Simulation summary

According to r²SCAN+rVV10, the reaction [C4H7O2]* + Mo(CO)6 → [C4H7O2]Mo(CO)5* + CO at a full inhibitor layer of butanoic acid (bound by nPrCOOH + OH* → C4H7O2* + H2O; 4.5 per nm²), less one molecule per cell, on amorphous Al<sub>2</sub>O<sub>3</sub> film surface with an areal OH density of 7.2/nm² (cell footprint 1.11 nm²) (remark: an unconfirmed saddle; one patch of a glass that a learned potential made; the reference layer relaxed to a lower form; the slab has a lower form) has a reacting Mo-O distance at the transition state of 2.70 Å and a reacting Mo-C distance at the transition state of 2.73 Å. According to RPBE-D3//r²SCAN+rVV10, Cl<sub>2</sub>/Si(110):H, with each top-layer Si bonded to a single H (coverage 0.80 × 10¹⁴ cm⁻², molecular state) (remark: not checked against measurements; at best metastable, as a reacted form is lower in r2SCAN+rVV10) has an adsorption energy (negative if bound) of -0.20 eV. At the transition-state theory on HSE06-D3(BJ)//r²SCAN+rVV10 level, the etch step (*O)3Si(NH2) + H2O(g) → (*O)2Si(NH2)(OH) + *OH (H2O breaking the Si-O back bond) on (101) surface of α-cristobalite SiO<sub>2</sub> with a single-silanol density of 4.9 nm⁻² (computational cell spanning 1.63 nm² in the surface plane) (remark: r2SCAN+rVV10 missed its lab check on barriers) shows a log10 of the rate of crossing the barrier in s⁻¹ (from the gas at 1 Torr, per free site, 25 °C) of -18.3, a log10 of the rate of crossing the barrier in s⁻¹ (from the gas at 1 Torr, per free site, 250 °C) of -9.8, a log10 of the rate of crossing the barrier in s⁻¹ (from the gas at 1 Torr, per free site, 600 °C) of -5.2, a log10 of the rate constant of crossing the barrier in s⁻¹ (from the adsorbed state, 25 °C) of -16.2, a log10 of the rate constant of crossing the barrier in s⁻¹ (from the adsorbed state, 250 °C) of -4.2 and a log10 of the rate constant of crossing the barrier in s⁻¹ (from the adsorbed state, 600 °C) of 2.2. At the r²SCAN+rVV10 level, an inhibitor layer of C6H6 (bound by C6H6 → C6H6*) on clean (0001) facet of Ru (A = 1.57 nm², θ = 0.6 molecules nm⁻²) shows a mean length of the C-Ru bonds to the surface of 2.15 Å, a mean Bader charge of a molecule's largest adsorbed fragment of -0.37 e and a change in the cell's dipole moment from the uninhibited surface (positive if its positive end points outward) of 0.59 e Å. According to RPBE, self-diffusion along the Σ9 (114)[1-10] symmetric tilt GB in fcc Rh (remark: the same calculation in r2SCAN missed its lab check) has a formation energy of the Rh vacancy of 1.24 eV and a formation energy of the Rh self-interstitial of 2.83 eV. At the r2SCAN level, an In atom (bonded to 5 O at 2.04 to 2.31 Å) in amorphous InGaZnO4 of low density (5.24 g/cm³) (defect-free, quenched sample 4) (remark: such values missed their lab check, which had only other elements; a learned potential made the glass) shows a quadrupole coupling C_Q of ¹¹⁵In of -372 MHz and a field-gradient asymmetry η of 0.57. According to HSE06-D3(BJ)//r²SCAN+rVV10, the reaction Hf* + 4 F* + 3 CH3COOH(g) → Hf vacancy + HfF(CH3COO)3(g) + 3 HF(g) at a top Hf atom (originally bonded to already come out onto the surface, 6.3 Å from its site, and has 6 F) on fluorinated (-111)-oriented slab of monoclinic HfO<sub>2</sub> with 18.3 × 10¹⁴ fluorine atoms per cm² (1.31 nm² cell of a rebuilt version of the surface) (remark: r2SCAN+rVV10 missed its lab check on which materials etch; the surface has many rebuilt forms, and lower ones may exist; the surface is metastable, as it has a lower form) has an overall reaction energy per atom removed of 2.81 eV. According to r²SCAN + Landauer transport, the asymmetric 44.4° grain boundary (1 -11 5)/(-1 -1 1) (Σ21) in fcc Cu (remark: this method missed its lab check) has a specific resistance of 0.206 fΩ m², a mean electron reflection probability (incident from the (1 -11 5) grain) of 20.3 %, a mean electron reflection probability (incident from the (-1 -1 1) grain) of 17.5 % and a Landauer conductance per area of 0.9195 ×10¹⁵ S/m².